Relaxed structures from a DFT study of the reaction (CH3)2NNH2* → N(CH3)2* + NH2* on Mo(110) precovered with 5.3 Br per nm²

They can include metastable forms and reference structures, such as a clean host or a free molecule. Learned potentials proposed many of the starting structures, and made any amorphous part.

A slab (Br6Mo64), relaxed in rev-vdW-DF2 with the first 32 atoms held:
70
Lattice="10.9074 0 0 -3.6358 10.2836 0 0 0 25" pbc="T T F"
Mo 0 0 6
Mo 2.727 0 6
Mo 5.454 0 6
Mo 8.181 0 6
Mo -0.909 2.571 6
Mo 1.818 2.571 6
Mo 4.545 2.571 6
Mo 7.272 2.571 6
Mo -1.818 5.142 6
Mo 0.909 5.142 6
Mo 3.636 5.142 6
Mo 6.363 5.142 6
Mo -2.727 7.713 6
Mo 0 7.713 6
Mo 2.727 7.713 6
Mo 5.454 7.713 6
Mo 0.909 1.285 8.226
Mo 3.636 1.285 8.226
Mo 6.363 1.285 8.226
Mo 9.089 1.285 8.226
Mo 0 3.856 8.226
Mo 2.727 3.856 8.226
Mo 5.454 3.856 8.226
Mo 8.181 3.856 8.226
Mo -0.909 6.427 8.226
Mo 1.818 6.427 8.226
Mo 4.545 6.427 8.226
Mo 7.272 6.427 8.226
Mo -1.818 8.998 8.226
Mo 0.909 8.998 8.226
Mo 3.636 8.998 8.226
Mo 6.363 8.998 8.226
Mo -0.885 2.564 10.446
Mo 4.545 2.59 10.432
Mo 6.357 5.128 10.425
Mo 8.163 7.709 10.447
Mo 7.268 10.264 10.438
Mo 2.729 0.007 10.473
Mo 5.46 0.003 10.485
Mo 8.184 0.008 10.464
Mo 1.814 2.575 10.463
Mo 7.285 2.565 10.473
Mo -1.812 5.122 10.477
Mo 0.903 5.138 10.498
Mo 3.625 5.165 10.46
Mo 0.003 7.712 10.471
Mo 2.743 7.708 10.453
Mo 5.443 7.713 10.476
Mo 0.833 1.321 12.575
Mo 9.121 1.252 12.643
Mo 6.275 1.365 12.61
Mo 2.786 3.783 12.569
Mo 5.451 3.844 12.606
Mo 8.184 3.871 12.561
Mo 4.615 6.365 12.578
Mo -0.953 6.471 12.561
Mo 0.963 8.939 12.578
Mo 6.361 9.025 12.579
Mo 3.655 1.25 12.69
Mo 7.296 6.416 12.652
Mo 1.805 6.454 12.738
Mo -1.817 9.018 12.712
Mo 3.647 9.005 12.719
Mo -0.002 3.88 12.765
Br 7.583 0.613 14.75
Br 1.574 2.678 14.727
Br 0.082 5.774 14.811
Br 3.5 7.196 14.765
Br 7.448 8.046 14.768
Br -0.15 9.805 14.773
